DFT results

Ga3BAs4 (No. 215), neutral H in an interstitial position (H_i), 32-atom supercell, elemental reference states by DFT (PBE) => E_form 0.81 eV
SnGe3Se3Te (No. 6), neutral Sn vacancy (VSn), 32-atom supercell, elemental reference states by DFT-LDA => E_form 1.27 eV
GeSi5N8 (No. 6), neutral Si vacancy (VSi) (site 4 of 5), 28-atom supercell, elemental reference states by PET-OMat-S (machine-learned potential) => E_form 11.17 eV
HfTiN (No. 65), neutral Ti vacancy (VTi), 24-atom supercell, elemental reference states by PET-OMat-S (machine-learned potential) => E_form 3.49 eV
MgI2O6 (No. 143), neutral O vacancy (VO) (next to 1 I and 1 Mg), 27-atom supercell, elemental reference states by MACE-MPA-0+D3(BJ) (machine-learned potential) => E_form 2.12 eV
TaVN2 (P-6m2), neutral Ta vacancy, 36-atom cell, from the pure elements by DFT (PBEsol) => E_form 3.50 eV
TiNbRu2 (Fm-3m), neutral Nb vacancy, 32-atom cell, from the pure elements by PW91 (remark: doubtful: it includes the strain energy of another functional's geometry) => E_form 0.88 eV
Ti3IrSi4 (Pm), neutral Ti vacancy (site 1 of 3), 32-atom cell, from the pure elements by DFT (PBE) => E_form 1.86 eV